{"compound": "cubic barium zirconate", "system": "+2% biaxial strain in (110), no Poisson relaxation", "method": "DFT (PBEsol)", "energy relative to the unstrained cell [meV/atom]": 12.89, "mean in-plane stress, positive in tension [GPa]": 7.018}
{"compound": "antifluorite rubidium selenide", "system": "+0.8% biaxial strain parallel to (110)", "method": "PET-MAD-S 1.6 (machine-learned potential)", "energy relative to the unstrained cell [meV/atom]": 0.470, "mean in-plane stress, positive in tension [GPa]": 0.205}
{"compound": "ZnHgCd2S4", "space_group": "P3m1, no. 156", "system": "-1.6% biaxial strain parallel to (0001)", "method": "Stillinger-Weber (force field)", "energy relative to the unstrained cell [meV/atom]": 5.420, "mean in-plane stress, positive in tension [GPa]": -2.341}
{"compound": "GaBNP", "space_group": "P-6m2, no. 187", "system": "+2.4% biaxial strain parallel to (0001)", "method": "CHGNet 0.3.0+D3(BJ) (machine-learned potential)", "energy relative to the unstrained cell [meV/atom]": 20.31, "mean in-plane stress, positive in tension [GPa]": 8.598}
{"compound": "ordered W0.25Mo0.75N", "space_group": "C2/m, no. 12", "system": "+0.75% biaxial strain parallel to (001)", "method": "PET-OMAD-S (machine-learned potential)", "energy relative to the unstrained cell [meV/atom]": 2.424, "mean in-plane stress, positive in tension [GPa]": 5.156}
{"compound": "3R-gallium selenide", "system": "+3% biaxial strain parallel to (0001)", "method": "vdW-DF-cx", "energy relative to the unstrained cell [meV/atom]": 13.32, "mean in-plane stress, positive in tension [GPa]": 2.657}
{"compound": "ordered Mg0.5Cd0.5F2", "space_group": "Cmmm, no. 65", "system": "-3% biaxial strain parallel to (010)", "method": "DFT (PBE)", "energy relative to the unstrained cell [meV/atom]": 20.55, "mean in-plane stress, positive in tension [GPa]": -8.035}
{"compound": "AlGaIn2O6", "space_group": "P-6m2, no. 187", "system": "applied [0001]–[11-20] shear of +1.5%", "method": "PW91", "energy relative to the unstrained cell [meV/atom]": 0.789, "shear stress [GPa]": 1.421}
{"compound": "monoclinic tungsten trioxide", "space_group": "P2_1/c, no. 14", "system": "+2.4% biaxial strain parallel to (100)", "method": "DFT (PBEsol)", "remark": "doubtful", "energy relative to the unstrained cell [meV/atom]": 4.940, "mean in-plane stress, positive in tension [GPa]": 3.586}
{"compound": "Fe2BaPAs", "space_group": "I4mm, no. 107", "system": "uniaxial [110] strain of +2.4%", "method": "PET-OMat-S (machine-learned potential)", "energy relative to the unstrained cell [meV/atom]": 4.575, "uniaxial stress, positive in tension [GPa]": 3.124}
{"compound": "ZrGeTe4", "space_group": "Cmc21", "system": "-3.6% uniaxial strain along [001], other dimensions held", "method": "PBE+D3(BJ)", "energy relative to the unstrained cell [meV/atom]": 10.76, "uniaxial stress, positive in tension [GPa]": -3.470}
{"compound": "Al4Ga2PAs5", "space_group": "P3m1, no. 156", "system": "applied [0001]–[1-100] shear of +3.6%", "method": "DFT (PBEsol)", "energy relative to the unstrained cell [meV/atom]": 2.966, "shear stress [GPa]": 1.175}
{"compound": "hcp Re", "space_group": "P63/mmc", "system": "+2% biaxial strain in the (11-20) plane", "method": "EAM (force field)", "energy relative to the unstrained cell [meV/atom]": 23.87, "mean in-plane stress, positive in tension [GPa]": 12.96}
{"compound": "SnGe4Si", "space_group": "Imm2, no. 44", "system": "+2% biaxial strain parallel to (001)", "method": "SevenNet-l3i5 (machine-learned potential)", "energy relative to the unstrained cell [meV/atom]": 5.511, "mean in-plane stress, positive in tension [GPa]": 1.741}
{"compound": "AlGa2P3", "space_group": "P3m1, no. 156", "system": "uniaxial [0001] strain of +2%", "method": "DFT (PBEsol)", "energy relative to the unstrained cell [meV/atom]": 3.747, "uniaxial stress, positive in tension [GPa]": 3.053}
{"compound": "Al3Cu4", "space_group": "C2/m, no. 12", "system": "-2% biaxial strain parallel to (001)", "method": "EAM (force field)", "energy relative to the unstrained cell [meV/atom]": 5.073, "mean in-plane stress, positive in tension [GPa]": -3.296}